Calculated properties

1. InGaZnO₄ in P2/m, hydrogen–magnesium defect pair (Hᵢ–Mg_{Zn}), Ga and Zn ordered in rows, charge +1, atom: Mg with 5 O at 1.94 to 2.16 Å, part of the defect: DFT (r2SCAN) ground-state partial charge on magnesium from Bader analysis 1.67 e
2. quartz (SiO₂) in P3₂21, silicon-site osmium, spin-polarized, total moment 2 μB at charge state 0 and 3 μB at charge state -1, not the lowest-energy structure but a metastable one at charge state 0: HISS (remark: this method missed its lab check) (0/-) CTL above the VBM 5.15 eV, (0/-) CTL below the CBM 3.82 eV